[TPSS] In2TeN (#123): density of states within about 0.4 eV of the Fermi level = 0.286 states/eV per atom